First-principles data

* LiRuP₃ (P6₃/mmc): r2SCAN meta-GGA density 4.27 g/cm^3, energy above the convex hull of competing phases 283 meV/atom, cohesive energy Ec 4.00 eV per atom
* MgZrN₂ (Fd3̄m): DFT (PBE) density 5.12 g/cm^3, energy above the convex hull of competing phases 12 meV/atom, cohesive energy Ec 5.91 eV per atom
* Au₂TcI₆ (R3̄): r2SCAN+rVV10 density 7.05 g/cm^3, energy above the convex hull of competing phases 42 meV/atom, cohesive energy Ec 2.65 eV per atom
* RbNaPtP2 (Cmcm): DFT (PBE) density 4.88 g/cm^3, energy above the convex hull of competing phases -20 meV/atom, cohesive energy Ec 3.41 eV per atom